First-principles data

monoclinic zirconium(IV) oxide, vacancy–Sr defect pair (V_O–Sr_Zr), charge -1, spin 1/2, on the O site with 3 Zr at a mean 2.09 Å, about C1 symmetry, nucleus: O with 4 Zr at 2.17 to 2.33 Å, 2.18 Å from the atom with the most spin; DD-PBE0 on HSE06 geometries; ¹⁷O isotropic hyperfine coupling constant: -11.5 MHz; anisotropic ¹⁷O hyperfine coupling constant b (A∥ = a + 2b): -4.72 MHz; ¹⁷O quadrupolar coupling constant C_Q: 0.61 MHz; spin-up minus spin-down electron count in the atom's Voronoi cell: 0.080 electrons
Y2O3 (bixbyite), (111) surface, no adsorbates, reaction Y(CH3COO)* + CH3COOH(g) → Y(CH3COO)2* + H* (on O) at a top Y atom (originally bonded to 5 O), simulation cell with a 1.94 nm² cross-section parallel to the surface; RPBE//r2SCAN+rVV10 (remark: not checked against measurements; a state may be metastable); reaction energy of ligand uptake: -0.91 eV
amorphous InGaZnO_x (In/Ga/Zn molar ratio 1/4/1), Zn atom (bonded to 4 O at 1.90 to 2.16 Å), pristine, quenched model 8; r2SCAN with semicore states (remark: such values missed their lab check; a learned potential made the glass); ⁶⁷Zn quadrupole coupling constant (C_Q): -27.5 MHz
2H-moly disulfide (P63/mmc, no. 194), O–F defect pair (O_S–F_S), 2H polytype, at the measured lattice, charge +1, C3v symmetry, local vibrational mode: the highest of 3, shared by the defect's F and O; PBEsol; harmonic wavenumber: 559 cm^-1
α-cristobalite SiO2(101) with 4.9 single silanols per nm², band of the O-H stretch of OH bonded to Hf (the lower in wavenumber of 2 such; one mode per cell) at the reacting site after the step Hf-O-H* + SiMe3(NMe2) → Hf-O-SiMe3* + HNMe2 (earlier: HfCl4 binds at O-H and loses Cl as HCl, then H2O replaces the grafted group's Cl with OH, releasing HCl (three times)), 1.6 nm² cell; PBEsol (remark: not checked against measurements; another conformer than in r2SCAN+rVV10; a dipole slope is far from the other methods'; the product may have lower forms); per-cell infrared absorption intensity for light polarized normal to the surface: 17 km/mol
clean (111) surface of nickel, surface Ni atom (bonded to 9 Ni, and to Mo of the adsorbate; 0.1 Å below the adsorbate-free surface's top heavy atom) beside reacted MoO2Cl2 (split into ClMoO2 (on Ni) and Cl (on Ni)), at a coverage of 1.20/nm²; RPBE ΔSCF on r2SCAN+rVV10 geometries (remark: its lab check passed, but had no case like this; its calibration, in a metal, may not carry over; other products may be lower; about the mean of a spin-split line); binding energy of the Ni 2p3/2 photoemission line (zero at the Fermi level, calibrated using one measured line): 852.69 eV
the reaction Si2Cl6* → SiCl2SiCl3* + Cl* on Si-terminated Mo3Si(110) precovered with 7.4 Cl per nm², 1.35 nm² cell; harmonic transition-state theory on optB88-vdW//rev-vdW-DF2 (remark: the same calculation in rev-vdW-DF2 missed its lab check on clean surfaces' barriers; the barrier may be too high, as the path starts above the reactants' lowest state; the layer rearranges into a higher form than its reference, and a lower one may exist; may be too fast, as any rise to the separated fragments isn't counted); lg(k_fwd/s⁻¹) at 200 °C: -12.1; lg(k_fwd/s⁻¹) at 300 °C: -8.0; lg(k_fwd/s⁻¹) at 400 °C: -5.1; log10 of the reactive sticking probability at 300 °C, assuming no blocking by the layer: -19.7
FeSi-type ruthenium monosilicide, Pd in an interstitial position (Pd_i), Δμ_i = 0 for all elements, relative to the elemental phases; HSE06 (remark: an unsure finite-size correction; a lower state may be missing; a hybrid suits this metal reservoir poorly; not checked against measurements); formation energy with the Fermi level at midgap: 4.97 eV; favoured charge state with the Fermi energy at the middle of the band gap: 0.00 e; formation energy at the VBM for charge state 0: 4.97 eV; formation energy at the VBM for charge state -1: 5.35 eV